According to transition-state theory on ωB97M-V//r2SCAN+rVV10, the reaction Si2H6(g) + H* → Si2H5* + H2(g) (exchange with a surface group; the molecule's Si atom gives one of its own H atoms to the leaving group, and takes the surface's) at a surface Si atom at a step's edge on hydrogen-terminated Si(001)-2×1 surface with SB steps in the non-rebonded configuration (4.73 nm² cell) (remark: not checked against measurements) has a log10[k(800 °C)/s⁻¹], starting from the adsorbed state of 3.5 and a log10[k(1000 °C)/s⁻¹], starting from the adsorbed state of 5.2.
At the transition-state theory on ωB97M-V//r2SCAN+rVV10 level, the reaction SiHCl(g) → SiHCl* (addition to dangling bonds; the Si atom bridges the two sites) at the two atoms of one dimer (bare Ge and bare Ge) on otherwise hydrogen-covered silicon (001)-(2×1) surface (2.36 nm² cell) (remark: r2SCAN+rVV10 missed its lab check on barriers; a barrierless path may exist) shows a log10[k(400 °C)/s⁻¹], starting from the adsorbed state of 11.4, a log10[k(600 °C)/s⁻¹], starting from the adsorbed state of 11.7, a log10[k(800 °C)/s⁻¹], starting from the adsorbed state of 11.9 and a log10[k(1000 °C)/s⁻¹], starting from the adsorbed state of 12.0.
At the transition-state theory on HSE06-D3(BJ)//r2SCAN+rVV10 level, the reaction O-H* + Si(OMe)4 → O-Si(OMe)3* + MeOH (first ligand exchange) on amorphous SiO2 with 4.1 OH/nm² (1.45 nm² cell) (remark: r2SCAN+rVV10 missed its lab check on barriers; a higher saddle may lie on the way; one patch of a glass that a learned potential made) shows a log10[k(100 °C)/s⁻¹], starting from the adsorbed state of -5.6, a log10[k(200 °C)/s⁻¹], starting from the adsorbed state of -1.8, a log10[k(300 °C)/s⁻¹], starting from the adsorbed state of 0.6 and a log10[k(400 °C)/s⁻¹], starting from the adsorbed state of 2.3.